First-principles data

HSE06 on r²SCAN+rVV10 geometries gives sphalerite-type ZnO with Se on 2.08% of the anion positions (no applied stress or strain, modeled with a Zn48O47Se cell) (remark: this method missed its lab check) a computed band gap (counting any defect levels) of 2.19 eV.
DD-PBE0 on r²SCAN+rVV10 geometries gives Ruddlesden-Popper-type Ba4Zr3O10 ((001) epilayer with 0% biaxial strain, sp. gr. I4/mmm) (remark: not checked against measurements) a computed band gap of 5.10 eV.
rev-vdW-DF2 predicts that a bilayer of ZrSSe (S-Zr-Se from the bottom) in AbC AcB stacking (sites lettered from the bottom, anions in capitals) (remark: not checked against measurements) has a computed band gap of 0.58 eV.
HSE06 on r²SCAN+rVV10 geometries predicts that La-doped polar orthorhombic ZrO2 (Pca2₁) with La on 6.25% of cation sites and charge-compensating vacancies on 1.56% of O sites (0% biaxially strained (001) film, disorder represented by a single Zr30La2O63 SQS, concerted polarization flip along the tetragonal pathway) has a computed band gap (at the transition state) of 5.00 eV.